Computed values

Pt₂Pd₇ [P6̄2m] by r²SCAN+SOC -> density of states within about 0.4 eV of the Fermi level 1.581 states/eV per atom
La2PtGe3 [Pmm2] by HSE -> density of states within about 0.4 eV of the Fermi level 0.352 states/eV per atom